Bi7FeSb24Se48 in Cm
functional: r²SCAN+rVV10
atomic volume: 28.3 Å^3/atom

ScInSn in I41/amd
functional: r²SCAN
atomic volume: 23.0 Å^3/atom

IrSi3Th in I4mm
functional: r²SCAN
atomic volume: 17.7 Å^3/atom

Ag8Hg3Ge4MoTe8S8 in P1
functional: r²SCAN+rVV10
atomic volume: 26.6 Å^3/atom